Calculated properties

[r2SCAN+rVV10] amorphous SiO2 surface carrying 4.1 × 10¹⁴ OH/cm², loss peak (mostly the O-H stretch of hydrogen-bonded OH bonded to Si; the lower in wavenumber of 2 such) in the infrared difference spectrum (after less before, reacting groups only, field normal to the surface, 20 cm-1 line width) of the step O-H* + O-Hf(OH)3* → (O)2Hf(OH)2* + H2O (earlier: HfCl4 binds at O-H and loses Cl as HCl, then H2O replaces the grafted group's Cl with OH, releasing HCl (three times)), 1.5 nm² cell (remark: not checked against measurements; one small patch, and a learned potential made the glass; the product may have lower forms): infrared intensity lost (per cell, as that of one line of the same height) = 520 km/mol